Computed values

| crystal | space group | theory | remark | total magnetic moment per atom [μB per atom] |
|---|---|---|---|---|
| cubic magnesium mercury zinc oxide Mg24HgZn7O32 | Pm-3m, No. 221 | DFT (r2SCAN) | - | 0.00 |
| cubic In3OTe | Pm-3m, No. 221 | r2SCAN+rVV10 | - | 0.00 |
| monoclinic AgKSTe2Zr | P21/m, No. 11 | r2SCAN+rVV10 | - | 0.00 |
| orthorhombic lithium magnesium tin selenide Li2MgSnSe4 | P212121, No. 19 | r2SCAN+rVV10 | - | 0.00 |
| monoclinic O25Ti12 | Cm, No. 8 | DFT (r2SCAN) | - | 0.00 |
| monoclinic nickel copper germanide Ni3CuGe4 | Pm, No. 6 | DFT (r2SCAN) | - | 0.00 |
| tetragonal Cl4CsPd4Se2 | I-42m, No. 121 | DFT (r2SCAN) | - | 0.00 |
| tetragonal iridium aluminum silicide Ir19Al17Si25 | I-4m2, No. 119 | DFT (r2SCAN) | - | 0.00 |
| tetragonal intermetallic U2Pt2Sn | P42/mnm, No. 136 | DFT (r2SCAN) | the magnetic order is undecided | 0.02 |
| ScZr6Sn2N6 | R-3m | DFT (r2SCAN) | - | 0.00 |
| orthorhombic intermetallic ReIr2 | Pnma, No. 62 | DFT (r2SCAN) | - | 0.00 |
| Fe6Ge2N | I4/mmm | DFT (r2SCAN) | - | 0.00 |
| orthorhombic lutetium hafnium tantalum oxide LuHfTaO6 | P212121, No. 19 | HSEsol | - | 0.00 |
| triclinic Al3Cs3RbS8Tl | P-1, No. 2 | DFT (r2SCAN) | - | 0.00 |
| monoclinic ErTi31C31H | C2/m, No. 12 | DFT (r2SCAN) | 4f moments left out | 0.00 |
| orthorhombic intermetallic Ba6Mg20In3 | Imm2, No. 44 | DFT (r2SCAN) | - | 0.03 |